[PBE0] Hg3SSe2 [P3m1, no. 156], -0.8% uniaxial strain parallel to [11-20] (remark: doubtful: the k-mesh, or the interpolation on it, may be too coarse): calculated smallest direct gap = 0.550 eV
[PBEsol+D3(BJ)] bcc F6S [Im-3m, no. 229], pressurized to 4 GPa (remark: without LO-TO splitting): highest zone-center phonon = 882 cm-1
[HSE06] Ca2F2S [P-3m1, no. 164], under +4.5% shear between [0001] and [1-100]: calculated smallest direct gap = 4.735 eV, energy relative to the unstrained cell = 5.351 meV/atom, shear stress = 2.166 GPa
[PBEsol] Ag5Al3 [P4/mmm, no. 123]: lowest optical phonon at the zone centre (negative if imaginary) = 70.18 cm⁻¹